Computed values

Calculations on the (11-20) facet of trigonal AlBN2 in P3m1, No. 156 (film thickness 10.0 Å) with HSE06@PBE yield an electron affinity of 2.13 eV.
Calculations on the (010) surface of Sc2AlN3 in C2/c (13.9 Å film) with vdW-DF-cx yield an electron affinity of 3.43 eV.
Calculations on an isolated sheet of orthorhombic BiI2S2Sb in Pmc21, No. 26 (1L) with DFT-HSE06 yield an electron affinity of 4.35 eV.
Experimentally, SnSe2 (P-3m1) has an electron affinity of 5.18 eV (n-type). With PBE+D3(BJ), we obtain for a sheet of 1T-SnSe2 in P-3m1 (2 layers) an electron affinity of 5.27 eV.
With DFT (LDA), we obtain for a thin (110)-oriented layer of S4SnTi (thickness ≈ 8 Å, indices referred to the ordered cell, Se substituted for the outermost S) an electron affinity of 5.67 eV.
Calculations on a sheet of Bi2Br3I3 with HSE06@PBE (remark: doubtful) yield an electron affinity of 3.86 eV.
With PBE+D3(BJ), we obtain for the (11-20) facet of rhombohedral Al2As5B3 in R3m, No. 160 (film thickness 3.6 Å) an electron affinity of 3.83 eV.
With DFT-r2SCAN, we obtain for the (110) surface of 3C-SiC in F-43m (9.2 Å film, hydrogen-capped) an electron affinity of 2.91 eV.
Calculations on the neutral Se vacancy (next to 2 Bi and 4 Sb) in a sheet of BiSb3Se3Te3 (calculated in a cell of 20 atoms) with DFT-PBEsol (remark: doubtful) yield an electron affinity of 4.12 eV.
In the lab, the (110) surface of InP (F-43m) shows an electron affinity of 4.38 eV (single crystal, (110) face, photoelectric threshold minus gap). Calculations on the (110) surface of zinc-blende InP in F-43m (6.3 Å film) with HSE06@PBE yield an electron affinity of 4.29 eV.
In experiments on Ta2O5 (phase not stated), the electron affinity is 3.3 eV. Calculations on the (010) surface of Ta2O5 in Pmmn (13.1 Å film) with DFT-PBEsol yield an electron affinity of 4.87 eV.
Calculations on the (11-20) surface of YInTeSe in R3m (4.2 Å film) with DFT-HSE06 yield an electron affinity of 3.01 eV.
Calculations on the (0001) facet of corundum-type dirhodium trioxide (film thickness 9.3 Å) with WC yield an electron affinity of 4.58 eV.
Experiment gives PbSe (Fm-3m) an electron affinity of 4.2 eV. With HSE06@PBE, we obtain for the (110) facet of rock-salt lead monoselenide in Fm-3m, No. 225 (film thickness 13.1 Å) an electron affinity of 3.64 eV.
With PBE+D3(BJ), we obtain for an isolated sheet of trigonal ClPZr in P3m1, No. 156 (3 ML) (remark: doubtful) an electron affinity of 3.76 eV.
Calculations on the (11-20) surface of MgZnO2 in R3m (9.7 Å film) with DFT-PBEsol yield an electron affinity of 3.69 eV.